r2SCAN meta-GGA gives V₅Si(131) (Cmmm) a surface energy σ of 2.46 J m-2.
r2SCAN+rVV10 gives CdWN₂(101̄5) (P6₃mc) a surface energy σ of 1.58 J m-2.
r2SCAN meta-GGA gives a (010)-oriented surface of Sr₂MgWO₆ (strontium magnesium tungstate) (P2₁/c) a surface energy σ of 1.23 J m-2.
r2SCAN+rVV10 gives the (100) surface of Sc5Te8 (C2/m) a surface energy σ of 0.59 J m-2.
r2SCAN meta-GGA gives Ti₂Be₃Zn(112̄1) (P6₃/mmc) a surface energy σ of 2.45 J m-2.
r2SCAN+rVV10 gives Na₂Pb₃S₄(001) (C2/m) a surface energy σ of 0.33 J m-2.
r2SCAN+rVV10 gives Hg₈Zn₃RuTe₁₂(010) (P1) a surface energy σ of 0.38 J m-2.
r2SCAN meta-GGA gives the (20-1) surface of Sc5Se2 (C2/c) a surface energy σ of 1.10 J m-2.
r2SCAN meta-GGA predicts that Y₆MgFe₂(100) (Immm) has a surface energy σ of 1.06 J m-2.
r2SCAN meta-GGA predicts that the (31-1) surface of Fe8Ni (C2/m) has a surface energy σ of 2.60 J m-2.
r2SCAN meta-GGA predicts that Cu₈As(110) (I4/mmm) has a surface energy σ of 1.31 J m-2.
r2SCAN meta-GGA predicts that Y₂Pt₃Cu(101̄4) (R3̄m) has a surface energy σ of 1.55 J m-2.
r2SCAN meta-GGA predicts that Co₇PdSi₁₆(110) (Fm3̄m) (no spin) has a surface energy σ of 1.80 J m-2.
r2SCAN meta-GGA gives Cu₂Au₆Ga(301) (P4₂/mnm) a surface energy σ of 0.93 J m-2.
r2SCAN meta-GGA predicts that CaY₂S₂F₄(101) (I4/mmm) has a surface energy σ of 0.75 J m-2.
r2SCAN meta-GGA predicts that a (101̄1)-oriented surface of C₆N₁₆ (triazidoheptazine) (P6₃/m) has a surface energy σ of 0.05 J m-2.
r2SCAN meta-GGA predicts that the (110) surface of Y3InO (Pm-3m) has a surface energy σ of 1.19 J m-2.
r2SCAN meta-GGA predicts that NdMg₁₂(210) (I4/mmm) has a surface energy σ of 0.91 J m-2.
r2SCAN+rVV10 predicts that HfAl₂Ge(001) (I4/mmm) has a surface energy σ of 1.48 J m-2.
r2SCAN+rVV10 predicts that HoRuGa₃(100) (Pm3̄m) has a surface energy σ of 1.80 J m-2.
r2SCAN+rVV10 predicts that the (10-14) surface of SeF6 (R-3) has a surface energy σ of 0.11 J m-2.
r2SCAN+rVV10 gives Nd₈P₄S₃(001) (C2/m) a surface energy σ of 0.88 J m-2.
r2SCAN meta-GGA gives Sr₂InGe(201̄) (P2₁/m) a surface energy σ of 0.58 J m-2.
r2SCAN+rVV10 gives the (201) surface of Nb2C (Pnma) a surface energy σ of 3.19 J m-2.
r2SCAN meta-GGA predicts that Ti₃MoIr(001) (I4mm) has a surface energy σ of 1.99 J m-2.
r2SCAN+rVV10 predicts that Rb₆SBr₄(101̄0) (R3̄c) has a surface energy σ of 0.21 J m-2.
r2SCAN+rVV10 predicts that Hf₃ZrO₈(111̄) (P1) has a surface energy σ of 1.67 J m-2.
r2SCAN meta-GGA gives CaNi₄B(112̄2) (P6/mmm) (no spin) a surface energy σ of 1.85 J m-2.
r2SCAN meta-GGA gives the (100) surface of La2S3 (Pnma) a surface energy σ of 0.49 J m-2.
r2SCAN meta-GGA gives the (210) surface of Ba6ThO8 (Fm-3m) a surface energy σ of 0.69 J m-2.
r2SCAN meta-GGA predicts that the (116) surface of Lu2CoGa4Ge2 (I4/mmm) (no spin) has a surface energy σ of 1.23 J m-2.
r2SCAN+U+rVV10 predicts that rock salt calcium oxide(100) has a surface energy σ of 0.94 J m-2. As measured, CaO (Fm-3m) has a mean surface energy of 1.31 J/m² (296 K, total surface energy, heat of solution).